Formula; Symmetry; lab value; Functional; Formation energy [eV/atom]
RbCuPuTe3; Cmcm; -; r2SCAN+rVV10; -1.00
Zn5Ga2Al; Pbam; -; r2SCAN; 0.06
RbMn(CN)3; P21/c; -; r2SCAN; -0.22
YGaO3; P63/mmc; -; r2SCAN; -2.98
NaCdSbTe3; P21/m; -; r2SCAN+rVV10; -0.48
LaSi2 (lanthanum disilicide); C2/m; LaSi2 (I41/amd): formation enthalpy = -44.4 kcal/mol (298 K); r2SCAN; -0.61
Hf2MoSi2; P4/mbm; -; r2SCAN; -0.81
Ag2HfAs2O6; C2/m; -; r2SCAN; -1.68
RhZn2Al6; P-62m; -; r2SCAN; -0.24
NbVAl; Imma; -; r2SCAN; -0.25
SiO2; P1; SiO2 (phase not stated): formation enthalpy = -217.7 kcal/mol (298 K, crystalline); r2SCAN; -3.01
Cs5AgBr4; I4/mmm; -; r2SCAN+rVV10; -1.56
Sc4Ni2PdAu; R-3m; -; r2SCAN; -0.64
TlAgTcBr6; P312; -; r2SCAN+rVV10; -0.60
CaPdAs; Pnma; -; r2SCAN; -1.04
K2MnI2Br4; C2/m; -; r2SCAN+U+rVV10; -1.17